Computed values

crystal  symmetry  theory  result
monoclinic Ba₂Ta₆O₁₅(TeO₃)₂  #12  r²SCAN  density-of-states mass of conduction electrons 2.3 m_e; effective DOS Nc (T = 300 K) 8.9e+19 cm⁻³; gap to the next-higher conduction band 0.00 eV; effective mass of a hole (m*h) 4.3 m_e; DOS effective mass m*_DOS (holes) 5.6 m_e; effective density of states at the valence band edge at 300 K 3.3e+20 cm⁻³
BaMgSiS4  P21/m  r²SCAN  density-of-states mass of conduction electrons 2.4 m_e; effective DOS Nc (T = 300 K) 9.1e+19 cm⁻³; gap to the next-higher conduction band 0.14 eV; effective mass of a hole (m*h) 1.2 m_e; DOS effective mass m*_DOS (holes) 2.4 m_e; effective density of states at the valence band edge at 300 K 9.2e+19 cm⁻³
rhombohedral NpBrClF  #160  r2SCAN+rVV10  density-of-states mass of conduction electrons 24 m_e; effective DOS Nc (T = 300 K) 2.9e+21 cm⁻³; spacing of the two lowest conduction bands in the spin channel of the CBM 0.00 eV; separation between the spin-up and spin-down conduction band minima 0.79 eV; effective mass of a hole (m*h) 36 m_e; DOS effective mass m*_DOS (holes) 13 m_e
Ca5MnSe6  C2/m  r2SCAN+rVV10  density-of-states mass of conduction electrons 1.2 m_e; effective DOS Nc (T = 300 K) 3.4e+19 cm⁻³; spacing of the two lowest conduction bands in the spin channel of the CBM 0.36 eV; effective mass of a hole (m*h) 2.2 m_e; DOS effective mass m*_DOS (holes) 3.0 m_e; effective density of states at the valence band edge at 300 K 1.3e+20 cm⁻³
Sr2Cu(PO4)2  C2/m  r²SCAN  density-of-states mass of conduction electrons 11 m_e; effective DOS Nc (T = 300 K) 8.8e+20 cm⁻³; spacing of the two lowest conduction bands in the spin channel of the CBM 2.84 eV; effective mass of a hole (m*h) 9.5 m_e; DOS effective mass m*_DOS (holes) 9.6 m_e; effective density of states at the valence band edge at 300 K 7.5e+20 cm⁻³
TlPuBr6  R-3  r2SCAN+rVV10  density-of-states mass of conduction electrons 24 m_e; effective DOS Nc (T = 300 K) 3e+21 cm⁻³; spacing of the two lowest conduction bands in the spin channel of the CBM 0.05 eV; effective mass of a hole (m*h) 13 m_e; DOS effective mass m*_DOS (holes) 16 m_e; effective density of states at the valence band edge at 300 K 1.6e+21 cm⁻³
orthorhombic GdAuO₃  #57  r²SCAN  density-of-states mass of conduction electrons 8.0 m_e; effective DOS Nc (T = 300 K) 5.7e+20 cm⁻³; spacing of the two lowest conduction bands in the spin channel of the CBM 0.00 eV; effective mass of a hole (m*h) 1.8 m_e; DOS effective mass m*_DOS (holes) 3.9 m_e; effective density of states at the valence band edge at 300 K 1.9e+20 cm⁻³
Li4OsO5  I4/m  r²SCAN  density-of-states mass of conduction electrons 5.9 m_e; effective DOS Nc (T = 300 K) 3.6e+20 cm⁻³; spacing of the two lowest conduction bands in the spin channel of the CBM 0.35 eV; effective mass of a hole (m*h) 5.6 m_e; DOS effective mass m*_DOS (holes) 12 m_e; effective density of states at the valence band edge at 300 K 9.8e+20 cm⁻³
monoclinic RbThTcN₄  #11  r²SCAN  density-of-states mass of conduction electrons 1.8 m_e; effective DOS Nc (T = 300 K) 5.8e+19 cm⁻³; gap to the next-higher conduction band 0.00 eV; effective mass of a hole (m*h) 5.5 m_e; DOS effective mass m*_DOS (holes) 12 m_e; effective density of states at the valence band edge at 300 K 1.1e+21 cm⁻³
RbYTe4  P4/nbm  r2SCAN+rVV10  density-of-states mass of conduction electrons 2.6 m_e; effective DOS Nc (T = 300 K) 1.1e+20 cm⁻³; gap to the next-higher conduction band 0.18 eV; effective mass of a hole (m*h) 0.39 m_e; DOS effective mass m*_DOS (holes) 0.88 m_e; effective density of states at the valence band edge at 300 K 2.1e+19 cm⁻³
tetragonal La₂MgS₄  #122  r²SCAN  density-of-states mass of conduction electrons 1.5 m_e; effective DOS Nc (T = 300 K) 4.6e+19 cm⁻³; gap to the next-higher conduction band 0.10 eV; effective mass of a hole (m*h) 1.0 m_e; DOS effective mass m*_DOS (holes) 3.1 m_e; effective density of states at the valence band edge at 300 K 1.4e+20 cm⁻³
triclinic Mg₂FeWO₆  #1  r2SCAN+U  density-of-states mass of conduction electrons 4.9 m_e; effective DOS Nc (T = 300 K) 2.7e+20 cm⁻³; spacing of the two lowest conduction bands in the spin channel of the CBM 0.06 eV; effective mass of a hole (m*h) 46 m_e; DOS effective mass m*_DOS (holes) 27 m_e; effective density of states at the valence band edge at 300 K 3.5e+21 cm⁻³